Simulation summary

PdIr [P-6m2]; revTPSS; density of states N(E) averaged over approximately EF ± 0.2 eV: 1.748 states/eV per atom; average Fermi velocity: 2.904 10⁵ m/s
Pd5ZrAs [P4/mmm]; AM05; density of states N(E) averaged over approximately EF ± 0.2 eV: 0.364 states/eV per atom
MgTaCo2 [P4/mmm], +1.6% biaxial strain in the (001) plane, other dimensions held; r2SCAN+rVV10; density of states N(E) averaged over approximately EF ± 0.2 eV: 0.497 states/eV per atom; average Fermi velocity: 3.814 10⁵ m/s; spin polarization near the Fermi level: 28.45 %; maximum site-projected spin moment: 1.052 Bohr magnetons; E_strained − E_unstrained: 8.086 meV per atom; ⟨σ∥⟩ (tension positive): 5.450 GPa
Zr2VC3 [P-3m1], on the lattice of Ta2VC3; revTPSS; density of states N(E) averaged over approximately EF ± 0.2 eV: 0.370 states/eV per atom
Ir3Nb [Pm-3m]; SCAN; density of states N(E) averaged over approximately EF ± 0.2 eV: 0.334 states/eV per atom; average Fermi velocity: 6.577 10⁵ m/s
FeCaSrBaO6 [F-43m]; LDA; density of states N(E) averaged over approximately EF ± 0.2 eV: 0.402 states/eV per atom; spin polarization near the Fermi level: -84.79 %; maximum site-projected spin moment: 2.248 Bohr magnetons
Zn2AuMg [I4/mmm]; HSE06; density of states N(E) averaged over approximately EF ± 0.2 eV: 0.175 states/eV per atom; average Fermi velocity: 12.30 10⁵ m/s; polycrystalline shear modulus in the Voigt-Reuss-Hill approximation: 34.88 GPa; polycrystalline Young's modulus (Hill): 92.17 GPa; elastic stiffness c11: 126.7 GPa; elastic stiffness c12: 59.80 GPa
RhRu [Pmmn]; AM05; density of states N(E) averaged over approximately EF ± 0.2 eV: 1.014 states/eV per atom; average Fermi velocity: 4.989 10⁵ m/s
SnLaAl [I4/mmm]; r²SCAN (remark: doubtful: the average over energy may be far from the value at the Fermi level itself, and can even change the other way); density of states N(E) averaged over approximately EF ± 0.2 eV: 0.566 states/eV per atom
Ti3CuN [P63/mmc]; AM05; density of states N(E) averaged over approximately EF ± 0.2 eV: 0.801 states/eV per atom
Mg3TiPd4 [P4/mmm]; PBEsol (remark: doubtful); density of states N(E) averaged over approximately EF ± 0.2 eV: 0.594 states/eV per atom
MgLaAu2Zn2 [P-3m1]; HSE12; density of states N(E) averaged over approximately EF ± 0.2 eV: 0.475 states/eV per atom
Pd4W [I4/m], same cell size and shape as WNi4; PBEsol; density of states N(E) averaged over approximately EF ± 0.2 eV: 0.554 states/eV per atom; direction-averaged Drude plasma frequency: 4.901 eV; bare in-plane plasma frequency ωp,ab: 4.796 eV; c-axis Drude plasma frequency: 5.104 eV; product of resistivity and electron mean free path, averaged over directions: 9.896 10⁻¹⁶ Ω m²; basal-plane ρλ: 10.37 10⁻¹⁶ Ω m²
AlOs6Si [P4/mmm], same cell size and shape as Ni6AlSi; PBEsol; density of states N(E) averaged over approximately EF ± 0.2 eV: 1.050 states/eV per atom
NiPt2Ba [R-3m]; PBEsol; density of states N(E) averaged over approximately EF ± 0.2 eV: 0.735 states/eV per atom; average Fermi velocity: 4.350 10⁵ m/s; polycrystalline shear modulus in the Voigt-Reuss-Hill approximation: 32.86 GPa; polycrystalline Young's modulus (Hill): 86.33 GPa; elastic stiffness c11: 216.3 GPa; elastic stiffness c12: 66.89 GPa
ReTiSeTe3 [P3m1], same cell size and shape as TiZrSeTe3; LDA; density of states N(E) averaged over approximately EF ± 0.2 eV: 0.655 states/eV per atom
W2V5Zr [I4/mmm]; LDA; density of states N(E) averaged over approximately EF ± 0.2 eV: 1.569 states/eV per atom
In2Ag2MgSr [P-3m1], +4.5% shear, axes [1-100] and [0001]; r2SCAN+SOC; density of states N(E) averaged over approximately EF ± 0.2 eV: 0.395 states/eV per atom; E_strained − E_unstrained: 2.666 meV per atom; shear stress: 0.785 GPa
PtV2S4Se2 [C2/m], on the lattice of PtNb2S4Se2; vdW-DF-C09; density of states N(E) averaged over approximately EF ± 0.2 eV: 0.218 states/eV per atom
SnGe5 [P3m1]; HSE06; density of states N(E) averaged over approximately EF ± 0.2 eV: 0.016 states/eV per atom
Ge3C [P-3m1], same cell size and shape as Si3C; HSE06; density of states N(E) averaged over approximately EF ± 0.2 eV: 0.132 states/eV per atom
BaZn3In [I4mm]; LDA; density of states N(E) averaged over approximately EF ± 0.2 eV: 0.608 states/eV per atom
Co4NiNb [F-43m]; PBEsol; density of states N(E) averaged over approximately EF ± 0.2 eV: 1.739 states/eV per atom; spin polarization near the Fermi level: -66.64 %; polycrystalline shear modulus in the Voigt-Reuss-Hill approximation: 96.96 GPa; polycrystalline Young's modulus (Hill): 255.5 GPa; elastic stiffness c11: 357.1 GPa; elastic stiffness c12: 171.9 GPa
Sn6SiC [P3m1], +1.5% biaxial (0001) strain at constant perpendicular cell length; LAK; density of states N(E) averaged over approximately EF ± 0.2 eV: 0.188 states/eV per atom
Fe2Sr2OSe2F2 [I4/mmm]; r²SCAN (remark: doubtful: two programs disagree under PBEsol); density of states N(E) averaged over approximately EF ± 0.2 eV: 0.231 states/eV per atom; spin polarization near the Fermi level: -99.98 %
Ni4CoZr [F-43m], at 2.5 GPa; HSE06; density of states N(E) averaged over approximately EF ± 0.2 eV: 0.360 states/eV per atom; spin polarization near the Fermi level: -27.34 %; maximum site-projected spin moment: 1.916 Bohr magnetons
ZrCu2P2 [P-3m1], uniaxially strained by +4.5% along [0001], zero transverse strain; LDA; density of states N(E) averaged over approximately EF ± 0.2 eV: 0.163 states/eV per atom; E_strained − E_unstrained: 22.25 meV per atom; tension-positive uniaxial stress: 10.16 GPa
PbCdAg2S2Se2 [Fmm2]; PBEsol+D3; density of states N(E) averaged over approximately EF ± 0.2 eV: 0.167 states/eV per atom
PtMo [Pmma], +1.2% shear, axes [010] and [001]; r2SCAN+SOC; density of states N(E) averaged over approximately EF ± 0.2 eV: 0.671 states/eV per atom; average Fermi velocity: 3.782 10⁵ m/s; E_strained − E_unstrained: 0.919 meV per atom; shear stress: 1.613 GPa
Cu4CaP2 [R-3m], same cell size and shape as CaCu4As2; optB88-vdW; density of states N(E) averaged over approximately EF ± 0.2 eV: 0.167 states/eV per atom
Sn2AuAg [P4/mmm]; HSE06; density of states N(E) averaged over approximately EF ± 0.2 eV: 0.347 states/eV per atom; elastic stiffness c11: 79.53 GPa; elastic stiffness c12: 62.18 GPa; elastic stiffness c13: 59.66 GPa; elastic stiffness c33: 89.29 GPa; elastic stiffness c44: -1.52 GPa
Co2NiSiGe [P-6m2], at 6 GPa; r²SCAN; density of states N(E) averaged over approximately EF ± 0.2 eV: 0.832 states/eV per atom; direction-averaged Drude plasma frequency: 4.231 eV; bare in-plane plasma frequency ωp,ab: 4.609 eV; c-axis Drude plasma frequency: 3.349 eV; product of resistivity and electron mean free path, averaged over directions: 10.73 10⁻¹⁶ Ω m²; basal-plane ρλ: 9.460 10⁻¹⁶ Ω m²